[r2SCAN on HSE06 geometries] cubic yttrium oxide (#206), Zr(Y)–Va(O) complex, charge 0, spin 1/2, on the Y site with 6 O at a mean 2.28 Å, about C1 symmetry, nucleus: Y with 5 O at 2.22 to 2.35 Å, 3.76 Å from the atom with the most spin: site spin magnetisation (Voronoi-cell integration) = 0.042 electrons
[HSE06] zircon (ZrSiO4), P(Si) center, charge -2, spin 1/2, about C1 symmetry, nucleus: P with 3 O at 1.65 to 1.83 Å and 1 Si at 2.45 Å, part of the defect and with the most spin (remark: this charge is never the stable one): site spin magnetisation (Voronoi-cell integration) = 0.492 electrons, net s-electron spin within the atom's projector augmented-wave sphere = 0.085 electrons, Np↑ − Np↓ in the atom's PAW sphere = 0.249 electrons, d contribution to the site's PAW-sphere spin magnetisation = 0.024 electrons
[PBEsol on HSE06 geometries] zinc-blende Si0.5Ge0.5, Ni(Si) center, an ordered alloy, charge -2, spin 1, about C3v symmetry, nucleus: Ge with 1 Ni at 2.33 Å and 3 Si at 2.39 to 2.41 Å, 2.33 Å from the atom with the most spin, mean of 3 alike (remark: not a gapped ground state in this method): site spin magnetisation (Voronoi-cell integration) = 0.141 electrons
[r2SCAN on HSE06 geometries] bixbyite indium oxide, N(O)–Sn(In) complex, charge +1, spin 1/2, on the In site with 6 O at a mean 2.18 Å, about C1 symmetry, nucleus: Sn with 5 O at 2.07 to 2.11 Å and 1 N at 2.12 Å, part of the defect, 2.12 Å from the atom with the most spin: site spin magnetisation (Voronoi-cell integration) = -0.007 electrons
[PBEsol on HSE06 geometries] α-alumina (#167), Ni(Al) center, charge -1, spin 1, about C3 symmetry, nucleus: Ni with 6 O at 1.98 to 2.07 Å, part of the defect and with the most spin: site spin magnetisation (Voronoi-cell integration) = 1.553 electrons
[DD-PBE0 on HSE06 geometries] ferroelectric orthorhombic hafnium oxide, Si(Hf)–Si(Hf) complex, charge +1, spin 1/2, about C1 symmetry, nucleus: Si with 5 O at 1.69 to 1.81 Å, part of the defect, 1.81 Å from the atom with the most spin (remark: a lower, rearranged state exists; the electron may be partly the host's own): site spin magnetisation (Voronoi-cell integration) = -0.013 electrons
[r2SCAN on HSE06 geometries] wurtzite AlN (P63mc), vanadium (V, which isn't a vacancy) on Al's site, charge +1, spin 1/2, about Cs symmetry, nucleus: V with 4 N at 1.87 to 1.91 Å, part of the defect and with the most spin (remark: sensitive to the k-mesh): site spin magnetisation (Voronoi-cell integration) = 0.954 electrons
[HSE06] 4H-SiC (P63mc), Re on Si's site, 4H polytype, charge 0, spin 1/2, on the hexagonal site of Si, about Cs symmetry, nucleus: Si with 4 C at 1.86 to 1.89 Å, 3.11 Å from the atom with the most spin (remark: a mean over unlike nuclei or directions): site spin magnetisation (Voronoi-cell integration) = 0.016 electrons, net s-electron spin within the atom's projector augmented-wave sphere = 0.002 electrons, Np↑ − Np↓ in the atom's PAW sphere = 0.008 electrons, d contribution to the site's PAW-sphere spin magnetisation = 0.002 electrons
[DD-PBE0 on HSE06 geometries] zinc-blende InP (F-43m), Ga on P's site, charge 0, spin 1, about C3v symmetry, nucleus: P with 4 In at 2.56 to 2.57 Å, 4.18 Å from the atom with the most spin, mean of 6 alike (remark: the ground state is unsure): site spin magnetisation (Voronoi-cell integration) = 0.072 electrons
[PBEsol on HSE06 geometries] alpha-germanium, vanadium interstitial, at the measured lattice, charge +2, spin 3/2, about Td symmetry, nucleus: Ge with 4 Ge at 2.45 to 2.52 Å and 1 V at 2.86 Å, 2.86 Å from the atom with the most spin, mean of 6 alike: site spin magnetisation (Voronoi-cell integration) = 0.060 electrons
[PBEsol on HSE06 geometries] ordered Hf0.5Zr0.5O2 (#7), Y(Zr)–H(i) complex, polar orthorhombic phase, Hf and Zr in alternate (001) planes, charge +1, spin 1/2, about C1 symmetry, nucleus: Y with 8 O at 2.14 to 3.02 Å and 1 H at 2.74 Å, part of the defect, 2.4 Å from the atom with the most spin (remark: a lower, rearranged state exists): site spin magnetisation (Voronoi-cell integration) = 0.000 electrons
[HSE06] MgO (Fm-3m), Zr on Mg's site, charge +1, spin 1/2, about D4h symmetry, nucleus: Zr with 6 O at 2.10 to 2.18 Å, part of the defect and with the most spin: site spin magnetisation (Voronoi-cell integration) = 0.687 electrons, net s-electron spin within the atom's projector augmented-wave sphere = 0.056 electrons, Np↑ − Np↓ in the atom's PAW sphere = -0.003 electrons, d contribution to the site's PAW-sphere spin magnetisation = 0.535 electrons, atomic f spin population ρf (PAW sphere) = 0.001 electrons